1. 4H-silicon carbide, Ti substitutional on Si adjacent to a Si-on-C antisite, 4H polytype, charge -1, spin 1/2, on the quasi-cubic site of C and the quasi-cubic site of Si, about Cs symmetry, nucleus: C with 4 Si at 1.92 to 1.97 Å and 1 Ti at 2.36 Å, 2.36 Å from the atom with the most spin: DFT-HSE06 A(¹³C) principal value (smallest in magnitude) 0.98 MHz, intermediate-magnitude principal value of the ¹³C hyperfine tensor -6.64 MHz, largest-magnitude principal value of the ¹³C hyperfine tensor -9.15 MHz, core-polarization correction to the ¹³C Fermi-contact hyperfine coupling -2.35 MHz
2. first transition state of HF-mediated Si-N bond cleavage in Si(NHSiH₃)(OH)₂-NHSiH₃ (silicon nitride cluster) with HCl present, in water, 3 further explicit waters, etchant at 1 mol/L, its parts already together, associative path; at this point: Si-F forms and 3 H transfers: ωB97M-V/SMD//B3LYP-D4 Si-N Wiberg bond order (bond to the leaving group) 0.55, charge of the central Si in Knizia's intrinsic atomic orbital scheme 1.85 e, IAO atomic charge on the departing N atom -0.95 e, Wiberg index of the developing Si···F bond 0.13
3. amorphous In-Ga-O with In:Ga = 2:1, Ga atom (bonded to 5 O at 1.85 to 2.06 Å), pristine, quenched model 4: LAK on r2SCAN geometries (remark: such values missed their lab check; a learned potential made the glass) gallium-71 quadrupolar coupling C_Q -9.5 MHz
4. anatase titania, Co substitutional on Ti, charge +1, spin 1, about Cs symmetry, nucleus: Co with 6 O at 1.77 to 1.94 Å, part of the defect and with the most spin: DD-PBE0 on HSE06 geometries (remark: not checked against measurements; a lower, rearranged state exists) e²Qq/h (⁵⁹Co) -112 MHz
5. W (tungsten) (space group Im3̄m), (12 5 5) facet, stepped surface with (211) terraces, unreconstructed: DFT-PBEsol (remark: not checked against measurements) surface energy 3.95 J/m²
6. RuCl₂(CO)₂* dissociation to RuCl(CO)₂* + Cl* on the RuAl(110) surface exposing both Al and Ru: RPBE//rev-vdW-DF2 (remark: this method puts whole depositions too far uphill) reaction energy relative to isolated adsorbed species, without coadsorbate interactions -0.24 eV
7. gaseous ZnI, name: zinc monoiodide: binary-encounter-Bethe (BEB) theory on G0W0 levels//ωB97X-D3(BJ) (remark: not checked against measurements) total electron impact ionisation cross-section at 10 eV 0.363 Å², total electron impact ionisation cross-section at 12 eV 1.54 Å², total electron impact ionisation cross-section at 15 eV 3.33 Å², total electron impact ionisation cross-section at 20 eV 5.45 Å², total electron impact ionisation cross-section at 30 eV 7.91 Å², total electron impact ionisation cross-section at 50 eV 9.22 Å²
8. amorphous In-Zn-O with In:Zn = 2:1, mean spectrum of 8 random O atoms, sample 2, generated by quenching, no defect introduced, smeared by 1 eV, energy axis anchored to the peak position measured for ZnO: r2SCAN with half a core hole (remark: such values missed their lab check; a learned potential made the glass) E_onset (O K-edge, σ = 0.25 Mb) 531.27 eV, E_centroid (O K-edge XAS, 528–548 eV) 538.49 eV, position of the 1st of 2 absorption peaks at the O K edge 533.3 eV, position of the 2nd of 2 oxygen K-edge absorption peaks 539.0 eV
9. rearranged form of amorphous SiO2 with OH, then modified (added HF: 0.7 per nm²), recoil ejection of SiF(OH) from the surface, kick along the outward normal to the group SiF(OH) as a whole, which has 2 Si-O bonds to the surface and whose Si lies 2.58 Å below the highest atom, 1.45 nm² cell at 0 K: DFT-r2SCAN (remark: a learned potential made the glass) mean Bader charge on the bonded O neighbors before the kick -1.62 e
10. bare m-ZrO₂(1̄11) surface, adsorbed atomic O, adsorbate coverage of 0.75 per nm²: r2SCAN on r2SCAN+rVV10 geometries change in vacuum level on adsorption (after minus before) 0.08 eV
11. hafnon (hafnium orthosilicate), Nb substitutional on Si: r2SCAN with HSE06 band edges (remark: a further charge may be stable; this method missed its lab check) maximum stable charge state 1 e
12. ordered Hf₀.₅Zr₀.₅O₂ (space group Pc), O monovacancy adjacent to a La substitutional on Hf, polar orthorhombic phase, Hf and Zr in alternate (001) planes, charge -2, spin 1/2, on the O site with 2 Hf and 1 Zr at a mean 2.11 Å, about C1 symmetry, nucleus: O with 2 Zr at 2.04 to 2.12 Å and 1 Hf at 2.07 Å, 6.22 Å from the atom with the most spin: DFT-HSE06 isotropic hyperfine interaction with the oxygen-17 nucleus -6.82 MHz, A_dip(¹⁷O) (A∥ = A_iso + 2A_dip) -2.86 MHz, C_Q(¹⁷O) 1.27 MHz, η 0.79, Voronoi spin population of the atom 0.037 electrons, local s-channel spin population (PAW-sphere projection) 0.001 electrons